First-principles data

## Cr3Co7 (C2/m)
MACE-MPA-0 (machine-learned potential) results
lowest zone-center optical phonon frequency (negative if imaginary): 124.7 cm⁻¹

## NaLiGe2Cl6 (R3)
MACE-MPA-0 (machine-learned potential) results
lowest zone-center optical phonon frequency (negative if imaginary): 30.28 cm⁻¹

## Ga3Al2P4Sb (Imm2)
PBEsol results
lowest zone-center optical phonon frequency (negative if imaginary): 51.38 cm⁻¹

## Fe2Co5Ni5 (C2/m)
PET-OMat-S (machine-learned potential) results
lowest zone-center optical phonon frequency (negative if imaginary): 147.0 cm⁻¹

## Y3Ru2Sn (P4/mmm)
PET-OMat-S (machine-learned potential) results
lowest zone-center optical phonon frequency (negative if imaginary): 64.68 cm⁻¹

## AuTaCl6 (R-3)
SevenNet-0 (machine-learned potential) results
lowest zone-center optical phonon frequency (negative if imaginary): -26.79 cm⁻¹

## Fe4Co3Mn (Pmmm)
PBEsol results
remark: doubtful
lowest zone-center optical phonon frequency (negative if imaginary): 168.8 cm⁻¹

## In6AlSb7 (R3m)
PET-OMAD-S (machine-learned potential) results
lowest zone-center optical phonon frequency (negative if imaginary): 21.03 cm⁻¹